r2SCAN predicts that HfCrB$_4$ (Cmmm, no. 65) has a largest site-resolved magnetic moment of 1.20 Bohr magnetons, a volume magnetization μ$_{0M}$ of 0.00 T, an unsigned degree of spin polarisation at E$_F$ of 0.00 % and a magnetic energy difference ΔE = E$_{other}$ − E$_{FM}$ (lowest-energy other order) of -15 meV per magnetic atom.
r2SCAN predicts that CrHf$_4$N$_5$ (R$\bar{3}$m, no. 166) has a largest site-resolved magnetic moment of 2.19 Bohr magnetons, a volume magnetization μ$_{0M}$ of 0.25 T, an unsigned degree of spin polarisation at E$_F$ of 16 % and a magnetic energy difference ΔE = E$_{other}$ − E$_{FM}$ (lowest-energy other order) of 4 meV per magnetic atom.
r2SCAN+U predicts that BaCu$_3$Sn$_4$O$_{12}$ (Im$\bar{3}$, no. 204) has a largest site-resolved magnetic moment of 0.71 Bohr magnetons, a volume magnetization μ$_{0M}$ of 0.15 T and a magnetic energy difference ΔE = E$_{other}$ − E$_{FM}$ (lowest-energy other order) of 1 meV per magnetic atom.
r2SCAN gives GdIr$_3$B$_2$ (P6/mmm, no. 191) (remark: the magnetic order is undecided) a largest site-resolved magnetic moment of 7.19 Bohr magnetons, a volume magnetization μ$_{0M}$ of 1.06 T, an unsigned degree of spin polarisation at E$_F$ of 11 % and a magnetic energy difference ΔE = E$_{other}$ − E$_{FM}$ (lowest-energy other order) of 2 meV per magnetic atom.
r2SCAN predicts that K$_4$MnBr$_6$ (R$\bar{3}$c, no. 167) has a largest site-resolved magnetic moment of 4.53 Bohr magnetons, a volume magnetization μ$_{0M}$ of 0.00 T and a magnetic energy difference ΔE = E$_{other}$ − E$_{FM}$ (lowest-energy other order) of -1 meV per magnetic atom.
r2SCAN gives Hf6CoGa2 (P-62m) (remark: the magnetic order is undecided) a largest site-resolved magnetic moment of 0.08 Bohr magnetons, a volume magnetization μ$_{0M}$ of 0.02 T and an unsigned degree of spin polarisation at E$_F$ of 13 %.
r2SCAN predicts that ZrCoSn (P-62m) has a largest site-resolved magnetic moment of 1.33 Bohr magnetons, a volume magnetization μ$_{0M}$ of 0.00 T, an unsigned degree of spin polarisation at E$_F$ of 0.00 % and a magnetic energy difference ΔE = E$_{other}$ − E$_{FM}$ (lowest-energy other order) of -90 meV per magnetic atom.
r2SCAN gives CsCl-type MnHg a largest site-resolved magnetic moment of 4.25 Bohr magnetons, a volume magnetization μ$_{0M}$ of 0.00 T, an unsigned degree of spin polarisation at E$_F$ of 0.00 % and a magnetic energy difference ΔE = E$_{other}$ − E$_{FM}$ (lowest-energy other order) of -56 meV per magnetic atom. In experiments on MnHg (Pm-3m), the ordered moment is 3.7 μB (powder, for Mn, neutron diffraction).